DFT results

crystal & system & theory & remark & mean initial-state Ru 3d binding-energy shift (relative to the mean line inside the electrode) [eV] & lowest initial-state Ru 3d binding-energy shift (relative to the mean line inside the electrode) [eV] & highest initial-state Ru 3d binding-energy shift (relative to the mean line inside the electrode) [eV] \\
\hline
amorphous Al2O3 sandwiched between two Ru(0001) electrodes & model's 10 Ru atoms bonded to nine Ru and one Al in the electrode in a stack & PBEsol on r²SCAN geometries & atoms' shifts narrowly missed their lab check; one small model of the interface; the stack has a lower, rebuilt form & -0.33 & -0.42 & -0.22 \\